compound	space group	method	result
ordered Ta₂W₀.₅Mo₀.₅Ag	Amm2, #38	DFT-r2SCAN	average volume per atom 17.2 A^3/atom
BaSrCuAg	F-43m, #216	DFT-HSE06	bulk modulus B0 24 GPa